Calculated properties

1. orthorhombic P (space group Cmce, #64), cleavage fracture on (001) planes, black-phosphorus-type structure, axes a < c < b, with a stepped cut in a cell of 3.30 × 10.68 Å: r²SCAN+rVV10 (remark: not checked against measurements) relaxed work of separation (both faces together, for the lowest structure found in r2SCAN+rVV10) 0.983 J/m²
2. cubic Cu (space group Fm3̄m, #225), cleavage fracture on a (100) plane decorated with Ru_Cu substitutional defects, 1 Ru per 4 primitive in-plane unit cells (planar density 3.92 × 10¹⁴ cm⁻²), electrically neutral cell, fracture plane between layers initially 1.79 Å apart: PBEsol on rescaled r²SCAN geometries (remark: not checked against measurements; may be of another magnetic state) relaxed W_sep (total for the two surfaces) 4.08 J/m^2
3. cubic BN (space group F4̄3m, #216), cleavage fracture on (100) planes, cleaved between atomic layers 0.90 Å apart, one surface B-terminated and the other N-terminated: HSE06 on r²SCAN geometries (remark: not checked against measurements; may depend on the slab's thickness) relaxed W_sep (1×1 cell, total for the two surfaces) 19.21 J/m^2
4. hexagonal Y (space group P6₃/mmc, #194), cleavage fracture on (101̄0) planes, cut across the 2.13 Å interlayer gap: RPBE on rescaled r²SCAN geometries (remark: not checked against measurements) relaxed W_sep (1×1 cell, total for the two surfaces) 1.791 J/m^2, rigid W_sep (both faces together, unrelaxed) 1.856 J/m^2, maximum traction under rigid separation (estimated at the r2SCAN peak-traction opening) 7.90 GPa
5. tetragonal TaAl₃ (space group I4/mmm, #139), cleavage fracture on (101) planes, D022 structure, cut plane spacing 0.87 Å, both fracture faces Al-terminated: r²SCAN+rVV10 on r²SCAN geometries (remark: not checked against measurements; r2SCAN probably overstates the clean faces' magnetism) relaxed W_sep (1×1 cell, total for the two surfaces) 4.99 J/m^2, rigid W_sep (both faces together, unrelaxed) 5.07 J/m^2, maximum traction under rigid separation (estimated at the r2SCAN peak-traction opening) 29.1 GPa
6. hexagonal Re (space group P6₃/mmc, #194), cleavage fracture on (0001) planes, cut across the 2.23 Å interlayer gap: r2SCAN meta-GGA (remark: not checked against measurements; in r2SCAN the structure is unstable, or nearly so, even before it's strained; may depend on the slab's thickness) relaxed W_sep (1×1 cell, total for the two surfaces) 5.62 J/m^2
7. trigonal SiO₂ (space group P3₁21, #152), cleavage fracture on (112̄0) planes, α-quartz, corrugated cleavage surfaces interlocking by 1.41 Å, both O-terminated: HSE06 on r²SCAN geometries (remark: not checked against measurements; may depend on the slab's thickness; the slab may have begun to change phase, so it may depend on the thickness; the clean faces are a reconstruction, which may need heat to form) relaxed W_sep (1×1 cell, total for the two surfaces) 2.94 J/m^2
8. cubic Ir (space group Fm3̄m, #225), cleavage fracture on a (111) plane decorated with Cu_Ir substitutional defects, 1 Cu per 4 primitive in-plane unit cells (planar density 3.91 × 10¹⁴ cm⁻²), electrically neutral cell, fracture plane between layers initially 2.22 Å apart: RPBE on rescaled r²SCAN geometries (remark: not checked against measurements) relaxed W_sep (total for the two surfaces) 4.00 J/m^2
9. tetragonal FePd (space group P4/mmm, #123), cleavage fracture on (001) planes, Strukturbericht L1_0, initial layer spacing d = 1.86 Å across the cut, half-crystals ending in Fe and Pd respectively: r²SCAN on rescaled PBEsol geometries (remark: not checked against measurements) relaxed W_sep (1×1 cell, total for the two surfaces) 4.12 J/m^2, rigid W_sep (both faces together, unrelaxed) 4.17 J/m^2, maximum traction under rigid separation (estimated at the PBEsol peak-traction opening) 27.3 GPa
10. cubic Mo (space group Im3̄m, #229), cleavage fracture on a (100) plane decorated with Zn_Mo substitutional defects, 1 Zn per 4 primitive in-plane unit cells (planar density 2.52 × 10¹⁴ cm⁻²), electrically neutral cell, fracture plane between layers initially 1.58 Å apart: RPBE on rescaled r²SCAN geometries (remark: not checked against measurements; may be of another magnetic state) relaxed W_sep (total for the two surfaces) 5.19 J/m^2
11. Rh (space group Fm-3m), cleavage through a sheet of interstitial H in the (111) plane, 31.98 H per nm² or 2 per primitive cell of the plane, neutral cell, cut between atomic planes 2.19 Å apart: r²SCAN+rVV10 on r²SCAN geometries (remark: not checked against measurements; the guests' form in the crystal is probably only metastable) relaxed W_sep (total for the two surfaces) 1.303 J/m^2
12. FePt (space group P4/mmm), cleavage on the (001) plane, L10 structure, cut between atomic planes 1.86 Å apart, with Fe outermost on one side and Pt on the other: r²SCAN+rVV10 on rescaled PBEsol geometries (remark: not checked against measurements) relaxed W_sep (1×1 cell, total for the two surfaces) 5.41 J/m^2, rigid W_sep (both faces together, unrelaxed) 5.52 J/m^2, maximum traction under rigid separation (estimated at the PBEsol peak-traction opening) 34.6 GPa
13. cubic HfC (space group Fm3̄m, #225), cleavage fracture on (111) planes, cleaved between atomic layers 1.34 Å apart, one surface Hf-terminated and the other C-terminated: PBEsol on rescaled r²SCAN geometries (remark: not checked against measurements; may be of another magnetic state; may depend on the slab's thickness) relaxed W_sep (1×1 cell, total for the two surfaces) 10.71 J/m^2
14. cubic PbSe (space group Fm3̄m, #225), cleavage fracture on (110) planes, lead and selenium in the top layer of each fracture surface, split between planes spaced 2.18 Å apart: PBEsol on rescaled r²SCAN geometries (remark: not checked against measurements) relaxed W_sep (1×1 cell, total for the two surfaces) 0.882 J/m^2, rigid W_sep (both faces together, unrelaxed) 1.143 J/m^2, maximum traction under rigid separation (estimated at the r2SCAN peak-traction opening) 7.23 GPa
15. Cu3Sn (space group Pmmn), cleavage on the (001) plane, D0a structure, axes b < c < a, cut between atomic planes 1.51 Å apart, with Sn outermost on both sides: PBEsol on rescaled r²SCAN geometries (remark: not checked against measurements) relaxed W_sep (1×1 cell, total for the two surfaces) 1.934 J/m^2, rigid W_sep (both faces together, unrelaxed) 2.01 J/m^2, maximum traction under rigid separation (estimated at the r2SCAN peak-traction opening) 13.2 GPa
16. cubic CoSi (space group P2₁3, #198), cleavage fracture on (110) planes, B20 type, cut across a 0.39 Å interlayer gap, Si-terminated on both halves: PBEsol on rescaled r²SCAN geometries (remark: not checked against measurements; may be of another magnetic state) relaxed W_sep (1×1 cell, total for the two surfaces) 4.78 J/m^2, rigid W_sep (both faces together, unrelaxed) 4.98 J/m^2, maximum traction under rigid separation (estimated at the r2SCAN peak-traction opening) 38.6 GPa
17. NbAl3 (space group I4/mmm), cleavage on the (101) plane, D022 structure, with a stepped cut in a cell of 5.07 × 7.42 Å at 73°: RPBE on rescaled r²SCAN geometries (remark: not checked against measurements; may be of another magnetic state) relaxed work of separation W_sep for the lowest-energy structure found with r2SCAN (both surfaces combined) 3.62 J/m^2
18. hexagonal Hf (space group P6₃/mmc, #194), cleavage fracture on (101̄0) planes, cut across the 1.84 Å interlayer gap: RPBE on rescaled r²SCAN geometries (remark: not checked against measurements; may be of another magnetic state) relaxed W_sep (1×1 cell, total for the two surfaces) 3.51 J/m^2, rigid W_sep (both faces together, unrelaxed) 3.56 J/m^2, maximum traction under rigid separation (estimated at the r2SCAN peak-traction opening) 18.1 GPa
19. Ni2Si (space group Pnma), cleavage on the (001) plane, Co2Si-type structure, axes b < a < c, cut between atomic planes 0.63 Å apart, with Ni outermost on both sides: RPBE on rescaled r²SCAN geometries (remark: not checked against measurements) relaxed W_sep (1×1 cell, total for the two surfaces) 3.53 J/m^2, rigid W_sep (both faces together, unrelaxed) 3.75 J/m^2, maximum traction under rigid separation (estimated at the r2SCAN peak-traction opening) 26.3 GPa
20. Ru (space group P63/mmc), cleavage through a sheet of Cr on Ru sites in the (0001) plane, 3.95 Cr per nm² or 1 per 4 primitive cells of the plane, neutral cell, cut between atomic planes 2.13 Å apart: r²SCAN+rVV10 on r²SCAN geometries (remark: not checked against measurements; r2SCAN probably overstates the clean faces' magnetism) relaxed W_sep (total for the two surfaces) 6.38 J/m^2
21. tetragonal CuAu (space group P4/mmm, #123), cleavage fracture on (110) planes, L10 structure, with a stepped cut in a cell of 2.84 × 7.18 Å: r²SCAN+rVV10 on r²SCAN geometries (remark: not checked against measurements) relaxed work of separation W_sep for the lowest-energy structure found with r2SCAN (both surfaces combined) 3.20 J/m^2
22. hexagonal VSi₂ (space group P6₂22, #180), cleavage fracture on (101̄1) planes, C40 structure, corrugated separation plane with 0.03 Å interdigitation of the two halves, Si on top on both faces: r²SCAN+rVV10 on r²SCAN geometries (remark: not checked against measurements; r2SCAN probably overstates the clean faces' magnetism) relaxed W_sep (1×1 cell, total for the two surfaces) 4.82 J/m^2
23. cubic AlP (space group F4̄3m, #216), cleavage fracture on (111) planes, cleaved between atomic layers 2.37 Å apart, one surface Al-terminated and the other P-terminated: r²SCAN+rVV10 on r²SCAN geometries (remark: not checked against measurements; may depend on the slab's thickness) relaxed W_sep (1×1 cell, total for the two surfaces) 3.87 J/m^2, rigid W_sep (both faces together, unrelaxed) 3.95 J/m^2
24. NiGa (space group Pm-3m), cleavage on the (111) plane, cut between atomic planes 0.83 Å apart, with Ga outermost on one side and Ni on the other: PBEsol on rescaled r²SCAN geometries (remark: not checked against measurements) relaxed W_sep (1×1 cell, total for the two surfaces) 3.34 J/m^2, rigid W_sep (both faces together, unrelaxed) 3.84 J/m^2, maximum traction under rigid separation (estimated at the r2SCAN peak-traction opening) 21.5 GPa
25. cubic Ir₃Ta (space group Pm3̄m, #221), cleavage fracture on (111) planes, L1₂ structure, mixed Ir and Ta termination on both sides, cut across a 2.25 Å interlayer gap: r²SCAN+rVV10 on r²SCAN geometries (remark: not checked against measurements) relaxed W_sep (1×1 cell, total for the two surfaces) 6.66 J/m^2, rigid W_sep (both faces together, unrelaxed) 6.93 J/m^2, maximum traction under rigid separation (estimated at the r2SCAN peak-traction opening) 47.2 GPa
26. InAs (space group F-43m), cleavage on the (100) plane, with a stepped cut in a cell of 6.11 × 6.11 Å: r2SCAN meta-GGA (remark: not checked against measurements; the clean faces are a reconstruction, which may need heat to form; may depend on the slab's thickness) relaxed work of separation W_sep for the lowest-energy structure found with r2SCAN (both surfaces combined) 1.489 J/m^2
27. TiSi2 (space group Cmcm), cleavage on the (011) plane, C49 structure, axes a < c < b, a corrugated cut whose sides interlock by 0.40 Å, with Si outermost on both sides: r2SCAN meta-GGA (remark: not checked against measurements) relaxed W_sep (1×1 cell, total for the two surfaces) 3.38 J/m^2
28. cubic PbS (space group Fm3̄m, #225), cleavage fracture on (111) planes, stepped cut, 8.45 Å × 8.45 Å cell with a cell angle of 60°: PBEsol on rescaled r²SCAN geometries (remark: not checked against measurements; may be of another magnetic state; may depend on the slab's thickness) relaxed work of separation W_sep for the lowest-energy structure found with r2SCAN (both surfaces combined) 0.886 J/m^2
29. Rh2Si (space group Pnma), cleavage on the (100) plane, Co2Si-type structure, axes b < a < c, cut between atomic planes 0.72 Å apart, with Rh outermost on both sides: RPBE on rescaled r²SCAN geometries (remark: not checked against measurements) relaxed W_sep (1×1 cell, total for the two surfaces) 3.73 J/m^2, rigid W_sep (both faces together, unrelaxed) 4.13 J/m^2, maximum traction under rigid separation (estimated at the r2SCAN peak-traction opening) 26.4 GPa